First-principles data

We ran RPBE//rev-vdW-DF2 on the reaction N2H4* → 2 NH2* on Mo(321) precovered with 1.8 acac per nm² (1.67 nm² cell, acac: acetylacetonate) (remark: the layer has a lower arrangement that the search missed; the clean surface's cell may differ in width) and found that its TS energy shift, covered minus clean surface, gas-referenced is 0.29 eV.

When the reaction NiCl2* → NiCl* + Cl* on Ni-terminated δ-Ni2Si(100) (axes b < a < c) precovered with 5.7 Cl per nm² (surface cell area 1.05 nm²) is calculated with harmonic transition-state theory on optB88-vdW//rev-vdW-DF2 (remark: the same calculation in rev-vdW-DF2 missed its lab check on clean surfaces' barriers; an adsorbed state may be short-lived; it may split as it lands; the saddle has no imaginary mode on a rigid slab), the decadic logarithm of the forward rate coefficient in s⁻¹ at 200 °C is 5.3, the decadic logarithm of the forward rate coefficient in s⁻¹ at 300 °C is 6.6 and the decadic logarithm of the forward rate coefficient in s⁻¹ at 400 °C is 7.4.

We ran optB88-vdW//rev-vdW-DF2 on CH3CH2I* dissociation to CH2CH2I* + H* on PF3/Ru(0001) with 2.9 PF3 species/nm² (surface cell area 1.02 nm²) (remark: not checked against measurements; an adsorbed state may be short-lived) and found that its energy change of the surface reaction, each species adsorbed on its own is 0.09 eV.

We ran DFT-r2SCAN on a C dangling bond (backed by three Si) near the interface of SiO2 on the polar faces of 4H-SiC (0.8 Å into the 4H-SiC from interface 2, the C face, (000-1), of 4H-SiC against SiO2, total charge +1, reaction: among the atoms of C-H + H in a bond of the channel, a step that breaks C-H and Si-H and forms C-H and C-Si) (remark: one path at one site in one model; a more direct path may be much lower; the products have a lower arrangement; only H's modes are counted; the same calculation in HSE06 missed its lab check) and found that its ΔE_ZPE‡ (forward, H) is -0.107 eV, its ΔE_ZPE‡ (forward, D) is -0.076 eV, its zero-point shift of the backward barrier, protium is -0.104 eV, its zero-point vibrational energy correction to the reverse activation barrier, deuterium isotope is -0.074 eV, its ZPE correction to the reaction energy (H) is -0.003 eV and its ΔE_ZPE (reaction, D) is -0.002 eV.

When a Hf atom (bonded to 6 O at 1.97 to 2.48 Å; 4.8 Å from the defect's centre; 3.5 Å into the amorphous HfO2 from the interface) at an O vacancy with added H (charge +3; 0.9 Å into the amorphous HfO2 from the interface) in a stack of amorphous HfO2 on single-layer WSe2 is calculated with HSE06 ΔSCF on HSE06+D3(BJ) geometries (remark: atoms' shifts narrowly missed their lab check; one small model of the interface; includes a wider rearrangement of the stack; an unsure alignment; atoms move off their sites; the passivant doesn't stay bonded at the defect; the frozen core made Hf's shifts 21% too large in test molecules), the Hf 4f XPS peak shift toward higher binding energy from the average position inside the amorphous HfO2 before the defect is introduced is 0.50 eV.

When gaseous AlMe2 (name: dimethylaluminium) is calculated with binary-encounter-Bethe (BEB) theory on G0W0 levels//ωB97X-D3(BJ) (remark: not checked against measurements), the σ_ion (total, electron impact, 8 eV) is 0.147 Å², the σ_ion (total, electron impact, 10 eV) is 0.575 Å², the σ_ion (total, electron impact, 12 eV) is 1.18 Å², the σ_ion (total, electron impact, 15 eV) is 2.48 Å², the σ_ion (total, electron impact, 20 eV) is 5.05 Å² and the σ_ion (total, electron impact, 30 eV) is 8.22 Å².

We ran B3LYP-D4/C-PCM with no outer waters on the uncharged aqueous species [CoI2(H2O)4] (spin-3/2 octahedral complex) and found that its distance from the most positive H to its bonded O atom is 0.972 Å, its zero-point vibrational energy (ZPVE) is 258.8 kJ mol⁻¹ and its CN_Co is 6.

We ran r2SCAN ΔSCF on r2SCAN+rVV10 geometries on an N atom (in C6H20AlN3; bonded to H, 2 C and Al; donating an H bond to O; N-C 1.48 Å, N-Al 1.99 Å) of reacted Al(NMe2)3 (turned into C6H20AlN3 (with H2 from the slab, on O)) on α-quartz SiO2(0001) with 9.7 geminal silanols per nm² (coverage 0.70 per nm²) (remark: its lab check passed, but had no case like this; other products may be lower) and found that its E_B(N 1s) (adsorbate-free surface E_vac = 0, calibrated to one experimental line) is 406.49 eV.

We ran rev-vdW-DF2 on r2SCAN+rVV10 geometries on the reaction Y-O + NH3 → Y-NH2 + H-O of one molecule with one Y-O bond in glassy Y2O3 (for a single typical 2.16 Å bond, target Y 6-fold coordinated by O, leaving O 4-fold by Y at 87°, 100° and 105° to the bond) (remark: not checked against measurements; a learned potential made the glass; other bonds change too; the search is unsure in glasses with a metal; includes a lasting rearrangement of the glass) and found that its initial-state energy (molecule next to the bond) referenced to the free gas and the bare glass is 1.62 eV.

We ran DFT-r2SCAN on W at the coincidence-site interface joining Ir(111) to TiN(001) (one impurity atom per 1.02 nm², near-coincidence match of 16:11 surface cells, in-plane rotation 4.3°, misfit accommodated by straining TiN 3.6% and 0.3%) (remark: not checked against measurements; an idealized interface, with no sites tried inside the TiN) and found that its E_seg,FS (solute, bulk Ir substitutional site to Ir fracture surface, negative if bound) is -0.32 eV.

When a pair made of a vacant O site and C substituting for O in monoclinic HfO2 (on O bonded to 4 Hf at 2.20 Å on average and O bonded to 3 Hf at 2.08 Å on average, magnetization 0 μB per cell at charge +2 and 1 μB per cell at charge +1, not the lowest-energy form at charge +1) is calculated with HISS (remark: it has rearranged away from the named sites; one charge is never the lowest (negative U); one vibration describes it poorly; such values missed their lab check), the dimensionless Huang–Rhys coupling constant S for the defect relaxing in charge state +2 from its charge +1 geometry is 64, the ħΩ (charge +2, +2/+1 configuration coordinate) is 20 meV, the dimensionless Huang–Rhys coupling constant S for the defect relaxing in charge state +1 from its charge +2 geometry is 39 and the ħΩ (charge +1, +2/+1 configuration coordinate) is 27 meV.

When N substituting for O in hexagonal La2O3 (total spin moment of 0 μB in the +1 charge state and 1 μB in the 0 charge state, with a metastable structure in the 0 charge state) is calculated with DFT-HSE06 (remark: one charge is never the lowest (negative U); such energies were too low in their lab check), the vertical defect-to-conduction-band transition energy, initial charge 0 is 2.02 eV.

When the N interstitial near the SiO2/Si(001) interface (model 2) (1.3 Å into Si from interface 1, 3 Si bonds at q = +1, 3 Si bonds at q = -1) is calculated with DFT-r2SCAN (remark: one site in one model; includes a wider rearrangement of the stack; the defect moves or rebonds away from this site; the same calculation in HSE06 missed its lab check), the thermodynamic charge-state transition energy (+1/-1) from the top of the silicon valence band is 0.55 eV.

We ran r2SCAN ΔSCF on an O atom (neighbours Zn at 1.96 Å (which has 4 O), Zn at 1.97 Å (4 O), Zn at 2.02 Å (5 O), In at 2.14 Å (6 O)) in amorphous indium zinc oxide with an atomic In:Zn ratio of 1:5 (undefected host, quenched structure no. 5) (remark: not checked against measurements; a learned potential made the glass) and found that its O 1s chemical shift in binding energy, referenced to the average of all O sites in the defect-free film is -0.13 eV.

We ran DFT-r2SCAN on gallium-doped ZrO2, antipolar orthorhombic phase (Pbca), 12.5% of cation sites doped, 3.12% of oxygen sites vacant as compensation (in-plane lattice fixed to the polar phase's (001) plane at 0% biaxial strain, most stable orientation of this phase, one Zr28Ga4O62 special quasirandom structure) (remark: not checked against measurements; the polar phase is strongly distorted) and found that its energy relative to the polar o-phase (Pca2_1) film is 39.8 meV per formula unit.

When the reaction Ir(MeCp)(cod)* → Ir(MeCp)* + cod* on Ir(211) precovered with 7.7 O per nm² (1.82 nm² cell, cod: 1,5-cyclooctadiene) is calculated with optB88-vdW//rev-vdW-DF2 (remark: the same calculation in rev-vdW-DF2 missed its lab check on clean surfaces' barriers; an adsorbed state may be short-lived; DFT didn't follow the whole path), the activation energy from the adsorbed reactant is 1.04 eV.